Calculated properties

1. Hf5Sb3 in P63/mcm: r²SCAN ρ 12.08 g/cm³, energy relative to competing phases 64 meV per atom, crystal binding energy relative to isolated atoms 5.42 eV atom⁻¹, electronic DOS g(E_F) 0.89 per eV per atom
2. BaW2O6 in Pnnm, No. 58: HSE ρ 8.11 g/cm³, energy relative to competing phases 71 meV per atom
3. In2SbAs in P-4m2, No. 115: r²SCAN ρ 5.57 g/cm³, energy relative to competing phases 21 meV per atom, crystal binding energy relative to isolated atoms 2.85 eV atom⁻¹
4. NdMg5Ni in Cmcm, No. 63: GGA-PBEsol ρ 3.59 g/cm³, energy relative to competing phases 6 meV per atom, electronic DOS g(E_F) 0.45 per eV per atom
5. Zr3Ni3Sb4 in I-43d, No. 220: r²SCAN ρ 8.28 g/cm³, energy relative to competing phases 16 meV per atom, crystal binding energy relative to isolated atoms 4.84 eV atom⁻¹
6. Cu13Si2 in Cmcm: r²SCAN ρ 8.47 g/cm³, energy relative to competing phases 16 meV per atom, crystal binding energy relative to isolated atoms 4.04 eV atom⁻¹, electronic DOS g(E_F) 0.29 per eV per atom
7. Bi2InS4I in C2/m: r2SCAN+rVV10 ρ 6.18 g/cm³, energy relative to competing phases 13 meV per atom, crystal binding energy relative to isolated atoms 3.25 eV atom⁻¹
8. o-HfO2 in Pca21, No. 29: r2SCAN+rVV10 ρ 10.56 g/cm³, energy relative to competing phases 15 meV per atom, crystal binding energy relative to isolated atoms 7.98 eV atom⁻¹ [lab value: HfO2 (monoclinic, P21/c): cohesive energy = 7.6959 eV per atom (0 K); HfO2 (tetragonal, P42/nmc): density = 10.01 g/cm³]
9. LaZn2PN4 in I-42m, No. 121: r²SCAN ρ 6.20 g/cm³, energy relative to competing phases -64 meV per atom, crystal binding energy relative to isolated atoms 4.55 eV atom⁻¹
10. Ta2MoS6 in P63/m, No. 176: r2SCAN+rVV10 ρ 6.35 g/cm³, energy relative to competing phases 16 meV per atom, crystal binding energy relative to isolated atoms 5.69 eV atom⁻¹, electronic DOS g(E_F) 0.44 per eV per atom
11. Ti2NbC2 in C2/c, No. 15: GGA-PBEsol ρ 5.77 g/cm³, energy relative to competing phases 48 meV per atom, electronic DOS g(E_F) 0.48 per eV per atom
12. Sc5Te4 in I4/m, No. 87: r²SCAN ρ 4.98 g/cm³, energy relative to competing phases 53 meV per atom, crystal binding energy relative to isolated atoms 4.40 eV atom⁻¹, electronic DOS g(E_F) 0.74 per eV per atom
13. CaPtSi2 in Cmcm, No. 63: r²SCAN ρ 6.50 g/cm³, energy relative to competing phases 10 meV per atom, crystal binding energy relative to isolated atoms 5.13 eV atom⁻¹, electronic DOS g(E_F) 0.37 per eV per atom
14. SrCu2O2 in I41/amd, No. 141: r2SCAN+rVV10 ρ 5.71 g/cm³, energy relative to competing phases 41 meV per atom, crystal binding energy relative to isolated atoms 4.73 eV atom⁻¹ [lab value: density = 5.51 g/cm³ (single crystal, direct density measurement)]
15. RbZnPO4 in P21, No. 4: r²SCAN ρ 3.81 g/cm³, energy relative to competing phases -64 meV per atom, crystal binding energy relative to isolated atoms 4.72 eV atom⁻¹
16. Sb2Se2S in R-3m, No. 166: rev-vdW-DF2 ρ 5.51 g/cm³, energy relative to competing phases -2 meV per atom
17. Ga2Ti7O6 in C2/m, No. 12: r²SCAN ρ 5.34 g/cm³, energy relative to competing phases -12 meV per atom, crystal binding energy relative to isolated atoms 6.05 eV atom⁻¹, electronic DOS g(E_F) 0.33 per eV per atom
18. LaAu3Al4 in P4/mmm, No. 123: r²SCAN ρ 8.72 g/cm³, energy relative to competing phases 1 meV per atom, electronic DOS g(E_F) 0.44 per eV per atom
19. HoNiAl in P-62m: r²SCAN ρ 7.87 g/cm³, energy relative to competing phases 7 meV per atom, electronic DOS g(E_F) 0.76 per eV per atom
20. AlZr31N32 in Pm-3m, No. 221: r²SCAN ρ 7.17 g/cm³, energy relative to competing phases 43 meV per atom, crystal binding energy relative to isolated atoms 7.11 eV atom⁻¹, electronic DOS g(E_F) 0.28 per eV per atom
21. 4H-SnS2 in P63mc, No. 186: vdW-DF-cx ρ 4.44 g/cm³, energy relative to competing phases -48 meV per atom [lab value: SnS2 (α): density = 4.5 g/cm³]
22. LaPdAs in P63/mmc, No. 194: r²SCAN ρ 7.90 g/cm³, energy relative to competing phases -51 meV per atom, crystal binding energy relative to isolated atoms 5.03 eV atom⁻¹, electronic DOS g(E_F) 0.11 per eV per atom
23. MnZn8 in I4/mmm, No. 139: r²SCAN ρ 7.58 g/cm³, energy relative to competing phases 24 meV per atom, crystal binding energy relative to isolated atoms 1.69 eV atom⁻¹, electronic DOS g(E_F) 0.29 per eV per atom
24. GeIr2O6 in C2/m, No. 12: r2SCAN+rVV10 ρ 10.26 g/cm³, energy relative to competing phases 242 meV per atom, crystal binding energy relative to isolated atoms 5.09 eV atom⁻¹